Calculated properties

Task: estimate the result of a mean-field microkinetic model on rev-vdW-DF2 (worse than guessing on published processes) for thermal ALD of Ru on Ru(10-11) using Ru(acac)2(CO)2 and B2H6 (doses: 10 Pa for 2 s then 100 Pa for 10 s, with 5 s purges, acac: acetylacetonate) (remark: this model missed its lab check; the precursor already loosens a ligand as it lands; the model has no sink for the precursor's carbon, so any that stays limits growth; no growth of Ru, with solid B6O favoured; that may be false, as this functional puts deposition too far uphill).
Answer: net Ru growth per cycle (100 °C) 0.00 atoms/nm²